{"compound": "Ti at the Σ9 (114)[1-10] symmetric tilt grain boundary in fcc Ir", "system": "most stable site, one solute atom per 1.25 nm²", "method": "r2SCAN", "closest Ti-Ir separation at the solute atom [angstrom]": 2.66, "q_Bader of the Ti solute [e]": 1.65, "atomic volume of the Ti solute (Voronoi) [Å3]": 16.0}